Calculated properties

Q: What does HSE give for a neutral indium monovacancy (site 1 of 3) in rhombohedral ordered Sc0.4In0.6N [R3m, #160] (supercell size: 30 atoms, reference: pure elements) (remark: doubtful: it includes the strain energy of another functional's geometry)?
A: The E_form is 6.3 eV.

Q: What does PET-OMat-S (machine-learned potential) give for the (111) face of cubic Mg2Rh6C [Fm-3m, #225] (18.1 Å slab)?
A: The surface energy per unit area is 1.7 J/m2.

Q: What does PET-OMat-S (machine-learned potential) give for tetragonal Y3PdCu2 [P4/mmm, #123]?
A: The formation energy is -0.5 eV/atom.

Task: estimate the TM result for trigonal TiNb2Mo6 [P-31m, #162].
Answer: DOS within ~0.4 eV of EF 0.719 states/eV per atom

Task: estimate the HSE result for a slab model of the (100) surface of InBiS2 (roughly 12 angstroms thick, using the ordered phase's crystallographic axes) (remark: doubtful).
Answer: WF 4.5 eV

Q: What does r²SCAN give for the neutral hydrogen interstitial in trigonal CsMnVCl6 [P312, #149] (27-atom simulation cell)?
A: The maximum host-atom displacement is 0.675 Å.

Q: What does LDA give for neutral yttrium on the magnesium site in cubic MgYCu4 [F-43m, #216] (24-atom simulation cell)?
A: The DOS within ~0.4 eV of EF is 0.542 states/eV per atom.

Task: estimate the r²SCAN result for hexagonal PuIr3B2 [P6/mmm, #191].
Answer: DOS within ~0.4 eV of EF 0.530 states/eV per atom, near-EF spin polarization 67.17 % and largest atomic spin magnetic moment 5.301 μ_B

Q: What does rVV10 give for 4Hb-tantalum(IV) sulfide?
A: The lattice constant a is 3.384 Å and the lattice constant c is 23.93 Å.
When it is measured, a = 3.332, c = 23.62 Å (4Hb).

Task: estimate the GGA-PBEsol result for the (11-20) face of rhombohedral AuCu5Sn6 [R-3, #148] (3.6 Å slab).
Answer: surface energy per unit area 0.8 J/m2

Q: What does HSE give for the (0001) face of 1T-Li2NiO2 (14.8 Å slab) (remark: doubtful: two programs disagree under PBEsol)?
A: The calculated VBM–CBM gap is 3.1 eV.

Q: What does PBEsol+DMFT give for a slab model of the (001) surface of Pd2Ni (film thickness ~12 Å, {110}-oriented with respect to the parent cubic axes)?
A: The maximum dynamically screened moment of a d shell in the paramagnetic state is 0.815 μ_B, the largest equal-time local magnetic moment of any d shell is 1.055 μ_B and the effective mass enhancement is 2.037.

Q: What does HSE give for the (010) face of orthorhombic thallium manganese chloride (TlMnCl3) [Pnma, #62] (3.8 Å slab)?
A: The EA is 2.4 eV.

Task: estimate the r2SCAN+D3(BJ) result for monoclinic WMoSe2Te2 [Cm, #8].
Answer: me* 0.61 mₑ

Task: estimate the r²SCAN result for a neutral In vacancy (site 4 of 5) in In7GaAs7Sb [Cm] (32-atom cell, from the pure elements).
Answer: E_form 3.5 eV

Task: estimate the r2SCAN+rVV10 result for a two-dimensional (2D) nanosheet of orthorhombic Sn3CuO4 [Amm2, #38] (layer count 1).
Answer: cleavage energy Ecl 0.4 J/m2